DFT results

HSE06@PBE run on MgSnO₂ (space group Imma) finished: calculated band-gap energy = 2.4 eV
DFT (PBE) run on HgSiNAs (space group P3m1) finished: lowest zone-center optical phonon frequency (negative if imaginary) = 51.66 1/cm